Q: What does r2SCAN+rVV10 give for arsenic trioxide (P2<sub>1</sub>)?
A: The m<sub>e</sub>* (15° from [100]) is 0.83 m_e, the effective electron mass at 15° to the ab-plane normal is 1.4 m_e and the electron mass parallel to the b-axis is 7.1 m_e.

Q: What does r²SCAN give for beta-vanadyl phosphate?
A: The effective mass of electrons along the crystallographic c axis is 5.1 m_e, the electron mass parallel to the b-axis is 6.2 m_e and the m<sub>e</sub>* along a is 6.4 m_e.

Task: estimate the r2SCAN+rVV10 result for Cd<sub>4</sub>BeSe<sub>5</sub> (cadmium beryllium selenide) (I-4).
Answer: in-plane (ab) electron effective mass 0.14 m_e and effective mass of electrons along the crystallographic c axis 0.13 m_e

Task: estimate the r²SCAN result for TlInO<sub>3</sub> (thallium indium oxide) (R-3).
Answer: in-plane (ab) electron effective mass 0.12 m_e and effective mass of electrons along the crystallographic c axis 0.11 m_e

Task: estimate the r2SCAN+U result for Li<sub>2</sub>YUF<sub>8</sub> (lithium yttrium uranium fluoride) (I-4).
Answer: in-plane (ab) electron effective mass 14 m_e and effective mass of electrons along the crystallographic c axis 14 m_e

Q: What does r2SCAN+rVV10 give for Ba2Cu2UTe5 (C2/m, no. 12)?
A: The effective electron mass at 10° to the ab-plane normal is 1.2 m_e, the electron mass parallel to the b-axis is 6.4 m_e and the m<sub>e</sub>* (10° from [100]) is 9.2 m_e.

Q: What does r2SCAN+rVV10 give for BiBr<sub>2</sub>O<sub>2</sub>Pm (P4mm)?
A: The in-plane (ab) electron effective mass is 0.26 m_e and the effective mass of electrons along the crystallographic c axis is 0.38 m_e.

Task: estimate the r2SCAN+U+rVV10 result for FeAuBr<sub>4</sub> (iron gold bromide) (P-42c).
Answer: in-plane (ab) electron effective mass 7.4 m_e and effective mass of electrons along the crystallographic c axis 11 m_e

Q: What does r²SCAN give for Ca<sub>2</sub>AgUS<sub>5</sub> (calcium silver uranium sulfide) (Cmc2<sub>1</sub>)?
A: The effective mass of electrons along the crystallographic c axis is 7.3 m_e and the m<sub>e</sub>* along a is 13 m_e.

Q: What does r2SCAN+rVV10 give for C<sub>16</sub>H<sub>19</sub>BrO<sub>3</sub> (P-1)?
A: The electron effective mass at 13° from [10−1] is 23 m_e and the electron effective mass at 2° from [101] is 31 m_e.

Q: What does r2SCAN+rVV10 give for C<sub>32</sub>H<sub>36</sub>N<sub>8</sub>O<sub>2</sub>Tl<sub>2</sub> (P-1)?
A: The effective mass m<sub>n</sub>* for electrons 15° away from the c axis is 6.3 m_e, the m<sub>e</sub>* at 10° from the (100) plane normal is 8.3 m_e and the effective mass of electrons at an angle of 7° to the crystallographic b axis is 22 m_e.

Q: What does r2SCAN+rVV10 give for La3InS6 (Cmc21)?
A: The effective mass of electrons along the crystallographic c axis is 0.74 m_e, the electron mass parallel to the b-axis is 2.0 m_e and the m<sub>e</sub>* along a is 2.8 m_e.

Task: estimate the r²SCAN result for Ag<sub>2</sub>InF<sub>5</sub> (silver indium fluoride) (Pnma).
Answer: electron mass parallel to the b-axis 0.42 m_e, m<sub>e</sub>* along a 0.42 m_e and effective mass of electrons along the crystallographic c axis 0.44 m_e

Task: estimate the r²SCAN result for Li<sub>5</sub>CuSe<sub>3</sub> (lithium copper selenide) (C2/c).
Answer: effective mass m<sub>n</sub>* for electrons 4° away from the c axis 0.21 m_e, electron mass parallel to the b-axis 0.32 m_e and m<sub>e</sub>* at 4° from the (100) plane normal 0.35 m_e

Q: What does r2SCAN+rVV10 give for gallium(III) sulfide (R-3m)?
A: The in-plane (ab) electron effective mass is 0.24 m_e and the effective mass of electrons along the crystallographic c axis is 0.32 m_e.

Task: estimate the r²SCAN result for Ag<sub>2</sub>CuPS<sub>4</sub> (I-4).
Answer: in-plane (ab) electron effective mass 0.24 m_e and effective mass of electrons along the crystallographic c axis 0.27 m_e